compound, case, functional, remark, distance of the departing oxygen atom from the attacked tin atom [angstrom], separation between the Sn under attack and the incoming molecule's Cl [angstrom], d(Cl_molecule–H_transferred) [angstrom], internuclear distance r from the migrating H to the leaving-group O [angstrom]
amorphous SnO2, "reaction Sn-O + HCl → Sn-Cl + H-O of one molecule with one Sn-O bond, at one 2.05 Å bond picked as typical, with the attacked Sn bonded to 6 O, and the leaving O to 3 Sn at angles of 102° and 130° to the bond, in the product", r2SCAN+rVV10, a learned potential made the glass; other bonds change too; the molecule falls apart with no barrier, 3.08, 2.52, 3.04, 1.02